Calculated properties

1. In4GaP3Sb2 (space group R3m): PET-MAD-S 1.6 (machine-learned potential) frequency of the lowest Γ-point optical mode (negative values denote imaginary frequencies) 30.04 cm⁻¹
2. tetragonal WSi2, Ta substituting for W, 1 in 9: GGA-PBEsol lattice constant a 3.209 Å, c-axis lattice parameter 7.854 Å, average nearest-neighbor distance at the 10-coordinate dopant site 2.628 Å, change in average atomic volume 0.780 %
3. Pb4Hf2TiSnO12 (space group Imm2): B3LYP calculated bandgap 3.94 eV
4. CoCu2Ti (space group P4mm), (110) surface, 6.4 Å film: r²SCAN (remark: doubtful: it includes the strain energy of another functional's geometry) surface formation energy 1.74 J/m2